Simulation summary

We ran r²SCAN+rVV10 on Au2GeTe3 [#36] and found that its ωp is 0.32 eV, its r.m.s. Fermi speed is 2.14 ×10⁵ m/s, its lowest free-carrier plasma energy is 0.25 eV, its maximum plasma energy ħω_p is 0.42 eV and its resistivity–mean free path product along the best axis is 692 ×10⁻¹⁶ Ω m².
We ran DFT-r2SCAN on TbIr2Si2 [#129] and found that its lightness (L*) is 76, its colour parameter a* is 1, its color parameter b* is 5 and its CIELAB chroma C* is 5.